Relaxed structures from a DFT study of an Al vacancy near the interface of Al2O3 on Al0.25Ga0.75N(0001)

They can include metastable forms and reference structures, such as a clean host or a free molecule. Learned potentials proposed many of the starting structures, and made any amorphous part.

A periodic cell (Al141Ga112H8N150O158, charge -2, net moment 1 μB), relaxed in HSE06:
569
Lattice="11.037 11.47 0 -11.92 11.47 0 -0.3357 -0.4538 23.5157" pbc="T T T"
N -8.43 12.363 0.023
N 3.059 12.368 0.007
N -6.338 14.65 0.043
N 2.534 4.001 0.122
N -0.516 4.802 0.122
N -3.616 5.51 0.092
N 0.813 10.104 0.057
N -3.195 13.873 0.149
N 5.142 14.668 0.053
N 2.091 15.483 0.116
N -0.973 16.281 0.1
N -4.08 16.968 0.07
N 0.355 21.572 0.069
N 0.357 1.688 0.211
N 4.713 6.291 0.203
N -4.549 8.61 0.199
N 6.919 8.596 0.187
N -0.08 13.165 0.189
N 8.292 13.878 0.175
N 4.28 17.782 0.201
N 1.742 7.087 0.28
N -1.424 7.858 0.332
N -7.528 9.347 0.266
N 3.951 9.334 0.251
N -2.356 10.937 0.315
N 9.109 10.931 0.333
N -5.383 11.64 0.324
N 6.096 11.643 0.32
N 1.295 18.565 0.282
N -1.888 19.325 0.333
Al -6.746 12.931 0.732
Al 4.735 12.94 0.727
Ga -9.737 13.652 0.731
Ga 1.747 13.663 0.712
Ga -1.44 14.491 0.737
Ga -4.569 15.192 0.688
Ga 6.918 15.201 0.701
Ga -0.995 3.016 0.765
Ga 1.23 5.259 0.808
Ga -1.889 6.013 0.818
Ga -4.935 6.778 0.785
Al 3.492 7.578 0.844
Ga -8.917 10.631 0.765
Ga 2.574 10.637 0.751
Ga -0.516 11.352 0.798
Ga -7.596 15.934 0.767
Ga 3.876 15.959 0.762
Ga 0.776 16.734 0.793
Ga -2.349 17.476 0.803
Ga -5.38 18.236 0.779
Al 3.048 19.056 0.845
Ga -0.969 22.815 0.814
Ga 0.367 8.365 0.85
Ga -2.803 9.108 0.896
Ga 8.663 9.102 0.903
Al -5.811 9.844 0.873
Al 5.666 9.843 0.859
Al -3.634 12.194 0.878
Al 7.842 12.197 0.889
Ga -0.09 19.829 0.85
N -0.965 2.971 2.715
N 4.311 4.485 2.725
N -4.959 6.801 2.738
N 6.519 6.796 2.732
N 3.397 7.558 2.728
N 5.657 9.891 2.743
N -8.936 10.669 2.726
N 2.55 10.67 2.708
N -0.534 11.372 2.738
N -6.755 12.862 2.676
N 4.727 12.868 2.665
N -9.772 13.637 2.706
N 1.708 13.641 2.685
N -1.41 14.442 2.692
N -4.528 15.194 2.687
N 6.953 15.198 2.692
N 3.869 15.966 2.72
N 0.79 16.774 2.748
N 2.952 19.033 2.732
N 1.238 5.298 2.757
N -1.866 6.014 2.767
N 0.393 8.307 2.787
N -2.757 9.092 2.81
N 8.719 9.092 2.818
N -5.823 9.891 2.755
N 10.941 11.371 2.757
N -3.684 12.152 2.755
N 7.797 12.155 2.763
N -2.315 17.484 2.759
N -0.056 19.779 2.792
Ga 2.545 3.973 3.348
Ga 4.75 6.278 3.347
Ga -7.617 9.365 3.35
Ga 3.863 9.367 3.34
Al -5.422 11.651 3.341
Al 6.056 11.656 3.333
Al -8.483 12.398 3.343
Al 2.996 12.404 3.327
Ga -0.08 13.17 3.343
Ga -3.187 13.943 3.348
Ga -6.285 14.659 3.322
Ga 5.19 14.667 3.318
Ga 2.102 15.447 3.336
Ga 0.359 1.696 3.363
Ga -0.531 4.747 3.388
Ga -3.65 5.505 3.36
Al 1.678 7.04 3.365
Ga -1.413 7.808 3.379
Ga -4.528 8.579 3.408
Ga 6.948 8.576 3.402
Ga 0.807 10.118 3.388
Ga -2.318 10.889 3.389
Ga 9.156 10.89 3.4
Ga 8.288 13.947 3.36
Ga -0.976 16.216 3.373
Ga -4.092 16.97 3.356
Ga 4.306 17.755 3.352
Al 1.234 18.513 3.369
Ga -1.857 19.275 3.382
Ga 0.36 21.584 3.402
N -5.408 11.637 5.24
N 6.078 11.644 5.226
N 2.957 12.36 5.233
N 0.304 1.714 5.319
N -2.703 2.469 5.314
N 2.538 3.964 5.298
N -0.559 4.696 5.343
N -3.676 5.535 5.309
N -6.694 6.306 5.306
N 4.793 6.298 5.3
N 1.658 7.016 5.253
N -1.456 7.827 5.322
N 6.986 8.549 5.348
N -7.649 9.379 5.298
N 3.835 9.376 5.286
N -10.661 10.119 5.347
N 0.819 10.116 5.323
N -2.318 10.827 5.334
N 9.165 10.832 5.35
N -8.523 12.357 5.259
N -0.139 13.185 5.292
N -3.146 13.936 5.305
N -6.282 14.672 5.279
N 5.195 14.677 5.268
N 2.093 15.439 5.282
N -1.002 16.168 5.33
N -4.115 17.004 5.309
N 1.213 18.498 5.264
N -1.891 19.299 5.332
N -4.5 8.553 5.355
Ga -4.076 3.725 5.921
Ga 4.314 4.493 5.891
Ga -1.884 6.018 5.926
Al -4.958 6.794 5.91
Al 6.524 6.795 5.908
Ga -8.062 7.571 5.913
Ga 3.418 7.563 5.889
Ga 0.341 8.312 5.92
Al -2.752 9.074 5.931
Al 8.729 9.076 5.931
Ga -5.857 9.856 5.92
Ga 5.633 9.866 5.893
Al -8.934 10.619 5.931
Al 2.542 10.629 5.914
Ga -3.641 12.138 5.924
Ga 7.833 12.145 5.931
Ga -6.75 12.886 5.905
Ga 4.724 12.889 5.897
Ga 1.648 13.65 5.941
Al -1.422 14.417 5.938
Ga -4.51 15.192 5.916
Ga 3.867 15.963 5.888
Ga 0.773 16.713 5.944
Ga -2.32 17.485 5.921
Ga -0.1 19.785 5.94
Ga -0.097 -0.09 5.968
Ga 2.089 2.182 5.95
Al -0.986 2.949 5.954
Ga 1.214 5.243 5.953
Ga -0.539 11.378 5.951
N 4.262 4.474 7.831
N -4.96 6.787 7.792
N 6.525 6.794 7.797
N 3.419 7.586 7.829
N 0.337 8.269 7.842
N -2.741 9.077 7.821
N 8.748 9.086 7.825
N 5.594 9.868 7.829
N -8.92 10.588 7.832
N 2.564 10.59 7.798
N 4.718 12.896 7.827
N -1.439 14.364 7.843
N 3.814 15.946 7.821
N -0.065 -0.063 7.923
N 2.048 2.209 7.926
N -0.994 2.889 7.864
N -4.054 3.685 7.865
N 1.24 5.199 7.925
N -1.878 5.989 7.862
N -8.067 7.607 7.857
N -5.912 9.855 7.866
N -0.518 11.402 7.885
N -3.653 12.159 7.877
N 7.835 12.165 7.888
N -6.769 12.896 7.854
N 1.599 13.681 7.894
N -4.492 15.157 7.867
N 0.793 16.687 7.909
N -2.311 17.469 7.861
N -0.102 19.772 7.887
Ga -6.743 6.281 8.405
Ga 4.745 6.283 8.408
Ga -4.531 8.594 8.441
Ga 6.952 8.611 8.433
Al 3.848 9.357 8.373
Ga -6.299 14.686 8.438
Ga 5.168 14.676 8.446
Al 0.317 1.677 8.548
Al -2.749 2.441 8.473
Al 2.562 3.951 8.481
Ga -0.588 4.704 8.511
Ga -3.656 5.502 8.477
Ga 1.664 7.035 8.497
Ga -1.424 7.776 8.506
Al -7.638 9.347 8.486
Ga -10.679 10.078 8.542
Ga 0.809 10.06 8.539
Ga -2.289 10.865 8.496
Ga 9.183 10.876 8.499
Ga -5.428 11.637 8.509
Ga 6.041 11.657 8.506
Ga -8.533 12.372 8.513
Al -0.121 13.133 8.516
Al -3.179 13.898 8.456
Al 2.11 15.419 8.472
Ga -1.019 16.17 8.504
Ga -4.086 16.979 8.467
Ga 1.227 18.502 8.52
Ga -1.869 19.248 8.507
Ga 2.95 12.365 8.562
N 4.079 9.168 10.224
N 4.765 6.237 10.329
N -6.747 6.268 10.307
N -3.161 13.916 10.338
N -2.722 2.464 10.359
N 2.642 3.952 10.393
N -3.696 5.513 10.423
N -1.465 7.704 10.444
N -4.574 8.663 10.371
N 6.947 8.684 10.371
N -7.655 9.37 10.385
N 0.701 9.926 10.387
N -2.319 10.859 10.437
N 9.208 10.872 10.443
N 2.971 12.48 10.433
N -6.32 14.71 10.375
N 5.165 14.739 10.368
N 2.167 15.469 10.365
N -4.118 16.989 10.416
N 0.289 1.67 10.501
N -0.623 4.674 10.485
N 1.675 6.983 10.472
N -10.644 10.031 10.506
N -5.484 11.641 10.473
N 6.018 11.674 10.474
N -8.564 12.339 10.481
N -0.169 13.116 10.45
N -1.064 16.147 10.475
N 1.224 18.484 10.49
N -1.867 19.212 10.454
Ga 1.212 5.169 10.894
Ga -5.024 6.829 10.95
Ga 6.494 6.851 10.948
Ga -4.518 15.164 10.915
Ga 0.773 16.652 10.912
Ga -4.111 3.705 10.96
Al 4.378 4.526 10.979
Ga -8.01 7.541 11.041
Ga 3.455 7.524 10.982
Ga -2.756 9.07 10.979
Ga 8.753 9.094 10.996
Al -5.912 9.866 10.997
Al 5.625 9.919 10.997
Ga -6.806 12.956 11.027
Ga 4.637 12.995 11.042
Ga 1.639 13.654 10.981
Al -1.467 14.363 11.024
Al 3.91 16.012 10.954
Ga 2.074 2.205 11.067
Al -1.044 2.916 11.055
Ga 0.313 8.254 11.111
Al -8.939 10.577 11.116
Ga -0.472 11.194 11.068
Ga -3.653 12.129 11.059
Ga 7.83 12.151 11.059
Ga -1.977 5.991 11.175
Ga -11.992 11.274 11.182
Ga -2.388 17.46 11.177
Ga -0.113 19.71 11.159
H -3.642 12.19 12.604
H 7.897 12.153 12.6
O 1.151 4.932 12.727
O -4.99 7.29 12.719
O 6.598 7.329 12.716
O -6.207 9.852 12.733
O 5.296 9.87 12.729
O -7.184 16.205 12.741
O 4.303 16.223 12.659
O 0.67 16.438 12.748
O -7.683 7.343 12.843
O 3.863 7.438 12.783
O -2.529 8.86 12.807
O -7.185 13.482 12.847
O -4.574 14.827 12.752
O 6.841 14.822 12.794
O -2.864 20.431 12.823
O -1.101 2.947 12.889
O -0.325 10.451 12.873
O -8.909 10.799 12.911
O 4.251 13.511 12.94
O 1.404 13.832 12.903
O -1.51 14.424 12.854
O 1.869 2.387 12.996
O -2.536 6.07 13.019
O 0.176 7.769 13.015
O -2.914 17.587 13.014
O -0.701 22.197 12.989
O -0.22 19.344 13.059
Al -3.456 7.568 13.54
O 2.596 11.225 13.454
Al -6.217 14.839 13.62
Al 0.128 14.932 13.615
Al -3.764 19.112 13.557
Al 0.497 3.512 13.672
Al -6.283 8.219 13.704
Al 5.318 8.224 13.698
Al -3.135 14.323 13.748
Al 5.143 14.929 13.695
Al -2.773 2.844 13.765
Al 3.983 5.987 13.804
Al 0.818 6.319 13.779
Al -7.331 10.727 13.838
Al 2.73 13.033 13.762
Al 0.399 17.837 13.808
Al -1.044 9.011 13.902
Al 4.232 10.659 13.89
Al 0.934 10.856 14.033
Al -8.593 13.621 13.987
Al 3.571 17.293 13.971
Al -1.358 20.664 13.954
Al -10.359 11.165 14.182
O -0.392 5.326 14.6
O 2.398 6.14 14.646
O 8.175 12.747 14.644
O -4.529 8.541 14.746
O 6.949 8.539 14.748
O -3.195 12.766 14.66
O -0.823 16.926 14.682
O 1.917 17.647 14.727
Al -2.169 5.693 14.794
O -6.372 11.868 14.807
O 0.03 12.158 14.802
O -7.77 15.002 14.841
Al -2.591 17.201 14.817
O 5.104 6.726 14.914
O 4.273 9.243 14.896
O -7.292 9.319 14.881
O 4.919 11.915 14.9
O 3.928 15.685 14.93
O -6.408 6.848 14.968
O -1.873 7.587 14.99
O -8.821 12.159 15.006
O -2.887 15.443 15.041
O -2.369 19.104 15.008
O 0.412 0.813 15.052
O -2.494 3.944 15.071
O 0.723 9.492 15.118
O -2.006 10.179 15.075
O 9.45 10.215 15.108
O -5.225 14.373 15.081
O 0.286 21.142 15.128
Al -1.701 11.904 15.232
Al 9.686 11.936 15.25
O 6.175 14.383 15.152
O 0.848 3.349 15.406
Al -4.861 12.547 15.422
O 0.354 14.796 15.364
O -3.964 5.873 15.509
Al 6.504 12.575 15.458
O 2.432 12.793 15.488
O -4.405 17.313 15.537
Al -3.474 9.527 15.797
Al 7.991 9.534 15.826
Al 6.505 7.225 16.014
Al -4.988 7.251 16.021
Al -4 4.161 16.209
Al -4.391 15.588 16.18
Al -0.123 4.746 16.33
Al 0.589 13.194 16.256
Al -0.543 16.199 16.331
Al 2.37 6.341 16.413
O -4.212 10.991 16.368
O 7.196 10.988 16.373
Al -7.384 12.217 16.354
Al 3.967 12.422 16.472
Al 1.854 17.867 16.476
Al 0.536 1.933 16.554
Al -7.463 9.031 16.569
Al 4.028 9.068 16.601
Al -7.548 15.324 16.583
O 2.536 8.086 16.749
O -1.298 12.75 16.689
Al 3.979 15.584 16.666
O -1.183 1.301 16.77
O -1.735 5.691 16.825
O -8.998 8.142 16.767
Al 0.985 9.046 16.782
Al 0.528 20.628 16.784
O 0.749 6.146 16.859
Al -1.843 7.471 16.914
O -2.232 17.189 16.883
O -3.49 8.183 16.975
O -5.743 12.796 17.03
O 0.264 17.6 16.981
Al -2.294 18.963 16.96
O -3.959 19.66 16.995
O 5.69 12.808 17.086
O -8.084 13.731 17.134
O 5.305 7.949 17.225
O -5.972 15.873 17.235
O 3.28 5.105 17.287
O -6.17 7.977 17.259
O -0.678 8.767 17.318
O -7.511 10.669 17.312
O 3.918 10.717 17.313
O 3.531 14.011 17.304
O -1.127 20.291 17.298
O 5.563 16.051 17.353
O 2.842 16.753 17.417
O -0.21 3.418 17.555
O -0.669 15.011 17.618
O -3.385 15.079 17.634
O -2.989 3.717 17.694
Al -2.098 13.832 17.82
Al 6.715 11.732 17.918
Al -4.696 11.758 17.899
O 1.195 12.781 17.942
Al -1.884 2.388 17.953
O -10.42 12.814 18.004
O -9.914 9.844 18.371
O 1.569 9.794 18.355
O -3.288 12.535 18.491
Al -2.828 16.592 18.54
Al -2.384 5.249 18.58
O 8.041 12.558 18.631
Al -8.655 13.711 18.804
O -1.747 7.097 18.872
Al 5.068 7.586 18.945
Al 2.929 13.804 18.931
O -2.159 18.705 18.907
Al -6.409 7.616 18.974
Al -1.178 9.229 18.982
Al -6.028 16.011 19.047
Al -1.65 20.668 18.996
O -5.538 10.747 19.088
O 5.905 10.687 19.086
Al -10.412 11.405 19.114
Al 1.113 11.409 19.066
O 2.106 3.595 19.216
Al 2.931 5.221 19.24
O 8.678 10.035 19.232
Al -7.369 10.605 19.214
Al 4.092 10.589 19.216
O -0.598 10.931 19.176
Al 5.491 16.076 19.167
O -1.084 22.404 19.197
Al 0.276 3.355 19.334
O 4.653 5.921 19.3
O 3.748 8.742 19.258
O -7.729 8.772 19.289
O -2.767 10.016 19.252
Al -0.148 14.878 19.332
O 1.694 15.103 19.282
Al 2.476 16.763 19.291
O -6.812 5.968 19.432
O 1.691 6.567 19.356
O 1.236 18.088 19.419
O -0.942 2.069 19.481
O -0.817 4.84 19.517
Al 1.951 8.372 19.524
Al -2.024 11.892 19.546
O -8.52 12.014 19.476
O 3.011 12.039 19.503
O -1.289 13.528 19.458
O -7.138 14.67 19.532
Al 1.508 19.888 19.546
O -3.894 5.141 19.648
Al 9.39 11.861 19.566
O -1.317 16.351 19.594
O -4.379 16.558 19.557
Al -0.179 6.575 19.699
Al -4.354 9.628 19.734
Al 7.11 9.594 19.728
O 4.419 14.713 19.66
Al -0.63 18.093 19.714
O -4.974 8.041 19.826
O 6.492 8.005 19.816
O 0.123 8.428 19.96
O -0.299 19.963 19.995
O 1.168 11.129 21.001
O -10.338 11.155 21.029
O 0.552 3.514 21.224
O 3.043 5.041 21.174
O 3.993 10.528 21.195
O -7.474 10.569 21.202
O -5.202 13.483 21.209
O 0.101 15.022 21.229
O 2.596 16.552 21.215
O 2.054 8.589 21.343
O -2.631 12.022 21.263
O 8.843 12.006 21.299
O 6.283 13.469 21.278
O -9.413 8.637 21.367
O -8.507 13.682 21.44
O 2.961 13.694 21.433
Al -6.695 14.329 21.415
O -6.128 16.154 21.418
O -2.529 3.769 21.509
O -0.657 6.293 21.466
O -4.243 9.704 21.507
O 7.225 9.672 21.5
Al 2.757 11.861 21.534
Al 4.813 14.351 21.484
O -2.994 15.243 21.484
O 5.389 16.19 21.471
Al -4.331 16.513 21.51
O -1.083 17.809 21.49
Al -3.856 5.071 21.562
O -3.449 6.875 21.636
O -6.642 7.606 21.625
O 4.817 7.556 21.6
O -1.441 9.215 21.63
Al 0.488 9.535 21.621
Al -8.736 11.86 21.552
O -3.907 18.308 21.607
O -1.914 20.681 21.637
Al 0.031 21.008 21.63
Al -0.874 4.467 21.715
Al 1.795 15.051 21.74
Al -1.334 15.972 21.676
Al 2.242 3.557 21.754
Al -4.844 8.021 21.771
Al 6.62 7.988 21.759
Al -3.589 13.521 21.771
Al 7.903 13.517 21.798
Al 4.043 17.322 21.835
Al 4.466 5.812 21.852
Al 3.672 8.926 21.902
Al -7.794 8.961 21.915
Al -1.834 7.478 22.022
Al -2.721 10.417 22.007
Al 8.732 10.402 22.028
Al -2.302 18.947 22.021
H 0.016 1.213 22.707
H -0.42 12.694 22.686
H 1.373 6.654 22.777
H -5.694 11.161 22.816
H 5.792 11.171 22.812
H 0.927 18.135 22.779
